First-principles data

Compound & System & Theory & Remark & NQCC C_Q for Ga-71 [MHz] & Quadrupolar asymmetry parameter η$_{Q}$ \\
\hline
a-InGaZnO$_{4}$ at a low density of 5.53 g/cm³ & Ga atom (bonded to 4 O; 2.87 Å from the defect) at interstitial H (charge -1; as a hydroxyl; nearest metals Zn at 2.5 Å, Zn at 2.5 Å, In at 2.6 Å, Ga at 2.7 Å and Ga at 2.9 Å) & r2SCAN & such values missed their lab check; a learned potential made the glass; metals trap two of the electrons, and in HSE06 such forms are almost never as stable as charge +1 & -14.4 & 0.66 \\